Calculated properties

Task: estimate the r2SCAN result for Y5Ge2O12 (#12).
Answer: net magnetic moment 0.05 μB/atom

Task: estimate the r2SCAN+rVV10 result for MgAg6Sn (P4/mmm).
Answer: net magnetic moment 0.00 μB/atom